First-principles data

compound; space group; method; remark; result; experiment
Ca2 O6 Sb1 Sc1; Fm-3m, no. 225; r²SCAN+rVV10; -; "lowest optical phonon frequency at Γ -228 1/cm; ω_max(Γ) with LO–TO splitting 882 1/cm"; -
H1 Pt3 Y1; P6₃/mmc, no. 194; phonons alone in r²SCAN, at 300 K; -; electron mean free path λ at 300 K (r2SCAN) 15.8 nm; -
K2 O2 Sr1; Ibam, no. 72; r2SCAN; -; electron effective mass 0.47 m0; -
cubic perovskite NaTaO₃; -; rev-vdW-DF2; -; "volumetric mass density 6.72 g/cc; decomposition energy (negative if stable) 25 meV atom⁻¹"; NaTaO3 (perovskite type, Pnma): density 7.119 g/cm³ (X-ray cell volume)
Nb3Bi; Pm-3n; PBEsol; -; ρ(300 K) 82.1 μΩ-cm; -
Cl1 H1 Hg2 O1; P2₁/m, no. 11; r²SCAN+D4; -; "volumetric mass density 7.64 g/cc; decomposition energy (negative if stable) 38 meV atom⁻¹"; -
Br5 Ge6 H1; P3m1, no. 156; r2SCAN; or more; "m*_e along the heaviest axis 50 m0; largest principal effective mass of holes 50 m0"; -
2H-SnS2; P-3m1; r²SCAN+rVV10; -; calculated energy gap 1.73 eV; band gap 2.31 eV